First-principles data

DFT-HSE06 run on water molecule taken up intact or as two OH groups by a loosely packed amorphous InGaZnO4 network of density 5.53 g/cm³, mean over sites next to voids (remark: a learned potential made the glass; not checked against measurements, and a related check on crystals missed) finished: energy of the hydroxyl pair with respect to the undissociated molecule = -0.41 eV
DFT-r2SCAN run on single added water, H₂O or 2OH, in amorphous In–Zn–O (In:Zn = 2:1 at.), at a site beside a void where it rests at charge 0 as two hydroxyls, with O bonded to In at 2.26 Å, In at 2.27 Å, In at 2.31 Å, and O bonded to Zn at 1.99 Å, In at 2.18 Å, Zn at 2.25 Å (remark: a learned potential made the glass; not checked against measurements, and a related check on crystals missed; one site in one model) finished: energy of the hydroxyl pair with respect to the undissociated molecule = -0.95 eV